VTiO4 in I41md, As(O) defect (next to 1 Ti and 2 V), 1/24 substitution by HSE06 hybrid DFT (remark: doubtful: it includes the strain energy of another functional's geometry) -> substitutional energy 4.1 eV